{"compound": "Pb3S2Se", "space_group": "I4/mmm, No. 139", "system": "+0.5% (001) biaxial strain", "method": "PET-OMat-S (machine-learned potential)", "min. optical phonon freq. at Γ (imag. as negative) [cm-1]": -36.02}
{"compound": "eta-AuSn4", "space_group": "Ccce", "system": "+0.5% biaxial strain in the (001) plane", "method": "DFT (r2SCAN)", "DOS near EF (about ±0.2 eV) [states/eV per atom]": 0.411, "energy relative to the unstrained structure [meV atom⁻¹]": 0.486, "avg. in-plane stress (+ = tension) [GPa]": 0.508}